Simulation summary

According to DFT-PBEsol, RbLi2P (R-3m) has a lowest optical phonon at the zone centre (negative if imaginary) of 53.36 cm⁻¹, a mean lattice thermal conductivity at 300 K of 2.544 W/(m K), a lattice thermal conductivity across the c axis at 300 K of 3.376 W/(m K), a lattice thermal conductivity along the c axis at 300 K of 0.880 W/(m K) and a mean lattice thermal conductivity at 300 K with a single isotope of each element of 2.600 W/(m K). According to DFT-HSE06, Rh1 V1 (Pmma) has a theoretical band gap of 0.0 eV. At the EAM (force field) level, Ag2 Au1 Ti1 (I4/mmm) shows a bulk modulus of 124 GPa. According to DFT-PBEsol, Ge1 Ru4 Si3 (R3) (external pressure of 8 GPa) (remark: without LO-TO splitting) has a top optical phonon of 452 cm-1. At the DFT-HSE06 level, Br5 Cl1 Cs2 Ir1 (I4mm) (remark: doubtful) shows a theoretical band gap of 1.0 eV. According to BEEF-vdW, Na2MgPbSe4 (I-4) (at 1 GPa) (remark: without LO-TO splitting) has a top optical phonon of 291 cm-1. At the DFT-r2SCAN level, Mg2V2O7 (C2/m) (remark: doubtful) shows a mean electron mass of 2.30 m_e. At the DFT-HSE06 level, Ba1 O6 P1 Pd1 (P312) shows an elastic constant C33 of 161.4 GPa, an elastic constant C44 of 34.37 GPa, a Poisson's ratio (Hill average) of 0.332, a longitudinal speed of sound in a polycrystal of 5.941 km/s, a transverse speed of sound in a polycrystal of 2.981 km/s and an elastic Debye temperature of 419.6 K. At the DFT-HSE06 level, N1 Re3 (P-6m2) shows a density of states within about 0.4 eV of the Fermi level of 0.346 states/eV per atom. At the DFT-r2SCAN level, BaCaIr2Ge6 (Amm2) (at 6 GPa) shows a volume of 19 Å³/atom. At the r2SCAN+D3(BJ) level, As1 K4 Na2 P1 (P-6m2) (remark: doubtful: it includes the strain energy of another functional's geometry) shows an energy of formation of -0.5 eV/atom. At the DFT-HSE06 level, Mg2CuAlSe4 (I-42m) (-3% biaxial strain in the (100) plane) shows a theoretical band gap of 2.8 eV. At the MEAM (force field) level, Mn (R-3m) ((0001)-plane biaxial strain: +2%, cell clamped out of plane) (remark: without LO-TO splitting) shows a top optical phonon of 199 cm-1. At the r2SCAN+rVV10 level, SnZnS2 (R3m) (at 1 GPa) (remark: without LO-TO splitting) shows a top optical phonon of 363 cm-1. At the r2SCAN+D3(BJ) level, Mo3 S4 Se2 Te2 Zr1 (P1) (remark: doubtful: the cell and its end members may not have kept one structure) shows an energy of mixing from Mo2S2SeTe and Zr2S2SeTe in the Cm structure of 68.05 meV/atom. At the DFT-r2SCAN level, P1 S2 Se2 Tl1 (P1) (using the InPS2Se2 cell parameters) shows a theoretical band gap of 1.3 eV. According to DD-r2SCANH, Ba3Sc4O9 (R-3) (+4.5% biaxial strain in the (11-20) plane) has a theoretical band gap of 5.7 eV. At the DFT-PBEsol level, orthorhombic LaYO3 (Pnma) (-2.4% biaxial strain in the (001) plane) shows a volume of 15 Å³/atom. According to M06-HF, Al2 Li1 Na1 Te4 (I-4) has a theoretical smallest direct gap of 7.524 eV. At the r2SCAN-L level, Cu1 Rh1 Si2 Y1 (I-4m2) shows a density of states within about 0.2 eV of the Fermi level of 0.585 states/eV per atom. According to PET-MAD-S 1.6 (machine-learned potential), Ga2 Se1 Te2 (Imm2) (external pressure of 8 GPa) has a mean lattice thermal conductivity at 300 K of 6.779 W/(m K) and a mean lattice thermal conductivity at 300 K with a single isotope of each element of 6.973 W/(m K). According to DFT-PBEsol, Ti2IrAl3 (R-3m) (remark: without LO-TO splitting) has a top optical phonon of 552 cm-1. At the r2SCAN+rVV10 level, Mg1 O4 W1 (C2/c) shows an energy of formation of -2.6 eV/atom. In the lab, Mg1 O4 W1 (P2/c) shows a formation enthalpy of -1516 kJ/mol (298 K). According to DFT-HSE06, Be1 Cd1 Hg2 Te4 (I-4) has a theoretical band gap of 1.2 eV.